compound  system  functional  remark  ΔE relative to the polar Pca2_1 film [meV per formula unit]
m-phase HfO2 (P21/c) with a cerium content of 12.5% of all cations  εxx = εyy = 0% referred to the polar phase's (001) plane, this phase's own lowest-energy orientation, one SQS realization, Hf28Ce4O64  r2SCAN  not checked against measurements  -21.7
polar orthorhombic Hf0.5Zr0.5O2 (space group 29) with cation-site Ba at 3.12% and compensating O vacancies on 1.56% of the O sublattice  εxx = εyy = -3% referred to the polar phase's (111) plane, this phase's own lowest-energy orientation, one SQS realization, Zr16Hf15BaO63  PBEsol  not checked against measurements  0.0